DFT results

DD-RSH-CAM+SOC predicts that InAl4P4As (space group R3m) (-1% uniaxial strain along [1-100]) has a computed band gap of 1.9 eV.

HSE06 gives Ti4InSnC2 (space group P-6m2) a computed band gap of 0.0 eV.

HSE06 gives Rb2PdTe2 (space group Immm) a computed band gap of 1.1 eV.

PBEsol+U gives Be2ZnCdSe4 (space group Pm) a computed band gap of 1.7 eV.

PBEsol gives BaMg2O3 (space group Immm) (at 4 GPa) a computed band gap of 3.1 eV.

HSE06 predicts that Nb2Ru2CN (space group Pm) has a computed band gap of 0.0 eV.

MN12-SX predicts that MgCd2S2Se (space group Imm2) (at 2 GPa) has a computed band gap of 2.4 eV.

HISS+SOC gives Ge4PbC3 (space group P3m1) (on the lattice of Ge4SnC3) a computed band gap of 0.0 eV.

evGW0@r2SCAN predicts that Ba4SrO5 (space group I4/m) has a computed band gap of 3.5 eV.

r2SCAN+D3(BJ) gives Mg2GaPN4 (space group Pmn21) (-0.8% biaxial strain in the (001) plane) a computed band gap of 3.3 eV.

HSE06 gives BaMgB2O5 (space group C2) a computed band gap of 6.2 eV.

HSE06 predicts that RbScS2 (space group P63/mmc) has a computed band gap of 2.9 eV.

HSEsol gives PdAuZn (space group Cm) (-2.25% biaxial strain in the (001) plane, other dimensions held) a computed band gap of 0.0 eV.

HSE06 gives Hf2GaSb3 (space group P-4m2) (at 3 GPa) a computed band gap of 0.0 eV.

PBEsol gives Fe5Pb (space group P-3m1) a computed band gap of 0.0 eV.

HISS gives Rh3In (space group Pm-3m) a computed band gap of 0.0 eV.